DFT results

Within r2SCAN+rVV10, a gain peak (mostly the O-H stretch of OH bonded to Si; the higher in wavenumber of 2 such) in the infrared difference spectrum (after less before, reacting groups only, field normal to the surface, 20 cm-1 line width) of the step O-H* + SiH2I2 → O-SiH2I* + HI on α-cristobalite SiO$_2$(101) surface with 4.9 single silanol groups per nm² (lateral cell size 1.6 nm²) (remark: such values missed their lab check in r2SCAN+rVV10; the product may have lower forms) is found to have a harm. freq. of 3839 1/cm.

Within r2SCAN, the N$_{O}$-N$_{O}$ associate in monoclinic hafnia in P2$_1$/c (charge state +4, 3-fold coordinated O site, C1 symmetry) is found to have a nitrogen–nitrogen bond distance in the defect centre of 1.116 angstrom and a total spin magnetic moment of 0 μ_B.